Mo grown pseudomorphically on Pd(110) / RPBE (remark: the same calculation in r2SCAN+rVV10 missed its lab check on wetting; the slab's magnetism may be an artefact) / energy per film atom to move the first monolayer from on top of the substrate to just below its top layer: -0.99 eV
V grown pseudomorphically on Ru(0001) / RPBE (remark: the same calculation in r2SCAN+rVV10 missed its lab check on wetting; a layer relaxed to another structure in this method) / energy per film atom to move the first monolayer from on top of the substrate to just below its top layer: -0.54 eV